According to r²SCAN+U+rVV10, monoclinic TaNi2Na3O6 (No. 12) has a hole mass in the lightest direction of 1.68 mₑ, a distance from the holes' edge to the other spin's of 0.64 eV and a holes' distance to the next band at their edge of 0.36 eV.
According to DFT-r2SCAN, Y3Al (Cmcm) has a net magnetic moment of 0.0 μB/atom.
At the DFT-r2SCAN level, tetragonal GaSeI (No. 88) shows a formation energy of -0.7 eV/atom.
According to DFT-HSE06, rhombohedral V2AlScO6 (No. 146) has a volume of 10 Å³/atom.
At the DFT-r2SCAN level, ScCoRu (P4122) shows a volume of 15 Å³/atom.
At the r²SCAN+rVV10 level, In4GaTe5 (Cm) shows a formation energy of -0.4 eV/atom.
At the DFT-r2SCAN level, tetragonal Ta40ScSb8Se8 (No. 123) shows a net magnetic moment of 0.0 μB/atom.
According to DFT-r2SCAN, orthorhombic Mo3Ti5 (No. 25) has a formation energy of 0.0 eV/atom.
At the DFT-HSE06 level, HfZrNi2Ge2 (P-4m2) shows a calculated least direct gap of 0.77 eV and a calculated band gap with spin-orbit coupling of 0.73 eV.
At the DFT-r2SCAN level, monoclinic TaAcO4 (No. 15) shows a static dielectric constant of 26.
At the DFT-r2SCAN level, the (010) surface of orthorhombic La3BC2O (No. 63) shows a work function of 2.0 eV.
According to DFT-HSE06, KTP-type KSnO5As has a calculated band gap of 4.3 eV.
At the r²SCAN+rVV10 level, monoclinic Sc3Gd2Rb5O10 (No. 13) shows a bulk modulus of 100 GPa.
According to the study of adsorption in BEEF-vdW (on RPBE's structures), the (010) surface of orthorhombic Cu3Ir (No. 62) (slab: large) has a spread of the adsorption energy of H2O over BEEF-vdW's ensemble of 0.18 eV, a spread of the adsorption energy of NH3 over BEEF-vdW's ensemble of 0.20 eV and a spread of the adsorption energy of H2O less that of NH3 over BEEF-vdW's ensemble of 0.05 eV.
According to DFT-HSE06, rhombohedral In2MgN2 (No. 166) has a calculated band gap of 1.1 eV.
According to r²SCAN+rVV10, La4SiTe3 (Pm-3m) has a formation energy of -1.6 eV/atom.